With DFT-r2SCAN, we obtain for dimolybdenum phosphide [P6$_{3}$/mmc] a net magnetization of 0.00 μB per atom.
With DFT-r2SCAN, we obtain for TcBe$_{2}$ [P$\bar{6}$2m] a net magnetization of 0.00 μB per atom.
With r2SCAN+rVV10, we obtain for Ag$_{2}$CdGeSe$_{4}$ [I$\bar{4}$] a net magnetization of 0.00 μB per atom.
With DFT-HSE06, we obtain for Mg$_{4}$ScPS$_{4}$ [P4/nmm] a net magnetization of 0.00 μB per atom.
With r2SCAN+rVV10, we obtain for AgHgVO$_{4}$ [C2] a net magnetization of 0.00 μB per atom.
Calculations on ZnNbVO6 [Cm] with DFT-r2SCAN yield a net magnetization of 0.00 μB per atom.
Calculations on RbCa$_{2}$ScO$_{4}$ [Cmmm] with r2SCAN+rVV10 yield a net magnetization of 0.00 μB per atom.
Calculations on Ba3TiO5 [I4/mcm] with r2SCAN+rVV10 yield a net magnetization of 0.00 μB per atom.
Calculations on PdHfSe$_{2}$S$_{2}$ [P$\bar{3}$m1] with r2SCAN+rVV10 yield a net magnetization of 0.00 μB per atom.
With DFT-r2SCAN, we obtain for Cs2S2O7 [C2] a net magnetization of 0.00 μB per atom.
With r2SCAN+rVV10, we obtain for PbIn$_{2}$Se$_{4}$ [Cccm] a net magnetization of 0.00 μB per atom.
With DFT-r2SCAN, we obtain for silver tetraiodomercurate(II) [Pmn2$_{1}$] a net magnetization of 0.00 μB per atom.
Calculations on cadmium mercury tetrathiocyanate [I222] with DFT-r2SCAN yield a net magnetization of 0.00 μB per atom.
With r2SCAN+rVV10, we obtain for Cs$_{2}$Se$_{3}$S$_{2}$ [P2$_{1}$2$_{1}$2$_{1}$] a net magnetization of 0.00 μB per atom.
With DFT-r2SCAN, we obtain for Tc$_{3}$As$_{7}$ [Im$\bar{3}$m] a net magnetization of 0.00 μB per atom.
With r2SCAN+rVV10, we obtain for TaMoS$_{4}$ [Pm] a net magnetization of 0.00 μB per atom.